DFT results

## orthorhombic ordered Na0.5Li0.5Cl (Amm2, #38)
hybrid DFT (HSE06) results
remark: doubtful: the cell and its end members may not have kept one structure
formation energy referenced to the P63/mmc phases of LiCl and NaCl: 44.93 meV atom⁻¹